DFT results

formula & system & theory & remark & E$_t$ − E$_v$ (+1/0), a-Al$_2$O$_3$ [eV] \\
\hline
V_O near the a-Al$_2$O$_3$/a-SiO$_2$ interface & z = 2.1 Å into a-Al$_2$O$_3$ (z = 0 at interface 1), bonding neighbors: 3 Al & TASK & one site in one model; a metastable level in HSE06; the same calculation in HSE06 missed its lab check & 2.82 \\